First-principles data

Formula  Space group  Theory  Remark  Mean distance from the Ru site to its 6 nearest neighbours [Å]
H2PbRu2As2O10  C2/m  GGA-PBE  not the ground state  2.051
monoclinic tungsten titanium ruthenium oxide (W2TiRuO8)  Cm  r²SCAN  -  2.043
monoclinic ruthenium nickel silicide (RuNi3Si4)  Pm  GGA-PBE  -  2.422